{"formula": "tetragonal Al8Rh", "sg": "I4/mmm, tetragonal", "xc": "MACE-MPA-0 (machine-learned potential)", "formation energy [eV/atom]": -0.2}
{"formula": "monoclinic Al4Ga4As7Sb", "sg": "Cm, monoclinic", "case": "neutral As vacancy (site 3 of 7), 32-atom cell", "xc": "DFT (r2SCAN)", "average outward movement of the atoms coordinating the defect site [Å]": -0.138, "largest displacement of a host atom [Å]": 0.651}